First-principles data

compound	space group	case	observed	functional	remark	result
NpO2F2	R-3m, No. 166	sheet, 2-layer	-	r²SCAN+D3(BJ)	-	largest on-site spin moment 0.750 μ_B
scandium silver titanium sulfide (ScAgTiS4)	Imma, No. 74	-	-	PET-OMAD-S (machine-learned potential)	-	cell volume per atom 19.9 Å^3/atom
Nb6C5N	P-31m, No. 162	-	-	PBEsol	-	D(E) averaged from about 0.4 eV below to about 0.4 eV above EF 0.422 states/eV per atom
manganese tin sulfide (MnSnS4)	P2/m, No. 10	sheet, 2-layer	-	LDA	-	magnetization M 0.47 Bohr magnetons per atom
mercury magnesium cadmium telluride (Hg2MgCd5Te8)	Pm, No. 6	-	-	HSE06	-	harmonic average of the effective mass of holes over crystal directions 0.193 m_e
WMn4Ru	F-43m	Ti substituting for W, 1 in 4	-	MS1	doubtful: the average over energy may be far from the value at the Fermi level itself, and can even change the other way	D(E) averaged from about 0.4 eV below to about 0.4 eV above EF 0.991 states/eV per atom
TiGeO4	-	(100) film, thickness ≈ 9 Å, indices referred to the ordered cell, Nb substituted for the outermost Ti	-	r2SCAN	-	D(E) averaged from about 0.2 eV below to about 0.2 eV above EF 0.056 states/eV per atom
intermetallic BaAu2GaAl	P4/nmm, No. 129	-	-	OFR2	-	calculated band-gap energy 0.00 eV
CdZn2SSe2	I-4m2, No. 119	-	-	PET-MAD-S 1.6+D3(BJ) (machine-learned potential)	without LO-TO splitting	highest optical phonon frequency at Γ 291 cm-1
hafnium zirconium carbide (HfZr3C2)	P-3m1, No. 164	Ta_Hf center, 25% Ta-doped	-	MS-B86bl	-	D(E) averaged from about 0.4 eV below to about 0.4 eV above EF 0.764 states/eV per atom
indium manganese nickel oxide (In2MnNiO6)	P21/c, No. 14	(010) surface plane, film thickness 8.0 Å	-	r²SCAN+rVV10	-	E_vac − E_CBM 5.05 eV
yttrium indium selenide (Y7In2Se3)	C2/m, No. 12	-	-	SevenNet-l3i5 (machine-learned potential)	-	Debye temperature from elastic wave velocities 218.3 K
Al2CO	I-42d, No. 122	(110) surface plane, film thickness 9.4 Å	-	PBEsol	-	E_vac − E_CBM 3.91 eV
cesium cadmium arsenide (CsCdAs)	-	(100) film, thickness ≈ 9 Å, indices referred to the ordered cell, P substituted for the outermost As	-	PBEsol	-	avg. NN distance rNN 2.925 Å; thickness d from the bottommost to the topmost atom 7.475 Å; shortest interatomic distance between a substituted site and the remainder of the film 2.549 Å
CdI2-type VBr2	P-3m1, No. 164	sheet, 2-layer	-	HSE06+D3	not the ground state	E_vac − E_CBM 2.43 eV
GaAl3PAs3	Pmm2, No. 25	neutral V_As center (next to 4 Al), supercell size: 32 atoms	-	r2SCAN	-	average displacement of first-nearest-neighbor atoms away from the defect site -0.226 Å; maximum atomic displacement in the host lattice 0.330 Å
magnesium zinc oxide (MgZnO2)	I-42d, No. 122	Li_Zn center, 12.5% Li doping, +0.75% biaxial strain in the (001) plane	-	vdW-DF	doubtful: the moment doesn't fit the electron count, so bands are partly filled on this k-mesh	total spin moment per cell 0.848 μ_B; largest on-site spin moment 0.097 μ_B
gallium aluminum antimonide (Ga5Al2Sb7)	I-4m2, No. 119	Sn_Sb center (site 4 of 4), 14.3% Sn-doped	-	AK13	-	calculated electronic gap between occupied and empty levels 0.000 eV
La2Sn2O7 pyrochlore	-	Y_La center, 1 out of 8	undoped La2Sn2O7 (pyrochlore, Fd-3m): band gap = 4.3 eV	HSE06	-	calculated maximum gap around the Fermi energy 4.492 eV; calculated electronic gap between occupied and empty levels 4.492 eV
rubidium sodium cadmium oxide (RbNaCdO2)	C2/c, No. 15	-	-	AM05	-	electron band mass 0.31 m_e
SnSSe	Pccm, No. 49	-	-	r²SCAN+D3(BJ)	-	E_f -0.39 eV atom⁻¹
L12 Ag3In	-	Hg_In center, 1 out of 8	-	PBEsol	-	ΔE_sub 0.13 eV
MgPSe3	-	Bi substituting for Se in a sheet, 1 in 24	-	PBEsol	doubtful	valence band maximum below the vacuum level 5.22 eV
Na3VO3S	R3c, No. 161	-	-	r2SCAN	-	a-axis length 8.505 Å; length of lattice vector c 12.12 Å